First-principles data

compound  system  functional  remark  log₁₀[k∞(100 °C)/(cm³ molec⁻¹ s⁻¹)]  log₁₀[k∞(200 °C)/(cm³ molec⁻¹ s⁻¹)]  log₁₀[k∞(300 °C)/(cm³ molec⁻¹ s⁻¹)]  log₁₀[k∞(400 °C)/(cm³ molec⁻¹ s⁻¹)]
metathesis reaction Rh(CH₂CHCH₂)₃ + Si₂H₆ → RhH(CH₂CHCH₂)₂ + CH₂CHCH₂SiH₂SiH₃ in the gas phase  -  transition-state theory with Eckart tunneling on PW6B95-D3(BJ)//ωB97X-D3(BJ)  not checked against measurements; part of the path wasn't followed, so the barrier may be higher  -28.4  -25.5  -23.6  -22.3
the gas-phase ligand exchange NbF5 + SiCl4 → NbClF4 + SiCl3F  -  transition-state theory with Eckart tunneling on CCSD(T)//ωB97X-D3(BJ)  not checked against measurements; its basis overbinds saddles with such heavy atoms, so the barrier is probably too low  -23.2  -21.4  -20.1  -19.2
gas-phase ligand exchange Pt(CH3)3Cp + AlH3 → PtH(CH3)3 + AlH2Cp  -  transition-state theory with Eckart tunneling on PBE0-D3(BJ)//ωB97X-D3(BJ)  not checked against measurements; one step's saddle wasn't found in DFT; the pair may be trapped as a complex  -18.3  -16.0  -14.9  -14.7
metathesis reaction MoO₂Br₂ + Al(CH₃)₃ → MoO₂(CH₃)Br + Al(CH₃)₂Br in the gas phase  -  transition-state theory with Eckart tunneling on PW6B95-D3(BJ)//ωB97X-D3(BJ)  not checked against measurements; overstated, as the saddle lies below the reactants  -10.2  -11.2  -11.9  -12.3
metathesis reaction MoO₂Br₂ + SiCl₄ → MoO₂BrCl + SiBrCl₃ in the gas phase  -  transition-state theory with Eckart tunneling on PW6B95-D3(BJ)//ωB97X-D3(BJ)  not checked against measurements  -32.4  -28.7  -26.3  -24.6
silyl-transfer reaction B(CH₃)₃ + SiH₄ → CH₃B(CH₃)SiH₃ + CH₄ in the gas phase  -  transition-state theory with Eckart tunneling on CCSD(T)//ωB97X-D3(BJ)  not checked against measurements  -32.0  -28.0  -25.4  -23.4
gas-phase conversion of SiBr₄ to SiBr₃OCH₃ via protonolysis by CH₃OH with release of HBr  -  transition-state theory with Eckart tunneling on PBE0-D3(BJ)//ωB97X-D3(BJ)  the same calculation in ωB97M-V missed its lab check on rates  -22.3  -20.6  -19.4  -18.6
gas-phase reaction MoOCl4 + SiH3OH → MoO(OSiH3)Cl3 + HCl  second reactant: a molecular model of a lone silanol, in its smallest model; surface modeled: silica  transition-state theory with Eckart tunneling on PW6B95-D3(BJ)//ωB97X-D3(BJ)  not checked against measurements  -17.1  -16.6  -16.2  -15.9
metathesis reaction WCl₆ + SiH₂Cl₂ → WHCl₅ + SiHCl₃ in the gas phase  -  transition-state theory with Eckart tunneling on CCSD(T)//ωB97X-D3(BJ)  not checked against measurements; its basis overbinds saddles with such heavy atoms, so the barrier is probably too low  -27.7  -24.9  -23.1  -21.8
silyl-transfer reaction SiF₄ + Si₂H₆ → SiH₃SiF₃ + SiH₃F in the gas phase  -  transition-state theory with Eckart tunneling on PW6B95-D3(BJ)//ωB97X-D3(BJ)  not checked against measurements  -45.0  -38.4  -34.1  -31.0
gas-phase oxidative addition of SiH₂Cl₂ to Ir(acac)(CO)₂ to give IrH(SiHCl₂)(acac)(CO)₂  acac: acetylacetonate  transition-state theory with Eckart tunneling on PW6B95-D3(BJ)//ωB97X-D3(BJ)  the same calculation in ωB97M-V missed its lab check on rates; may be far slower at low pressure  -22.6  -21.1  -20.0  -19.3
gas-phase oxidative addition Pt(acac)2 + SiH4 → PtH(SiH3)(acac)2  acac: acetylacetonate  transition-state theory with Eckart tunneling on PBE0-D3(BJ)//ωB97X-D3(BJ)  the same calculation in ωB97M-V missed its lab check on rates; may be far slower at low pressure  -27.1  -23.9  -21.8  -20.3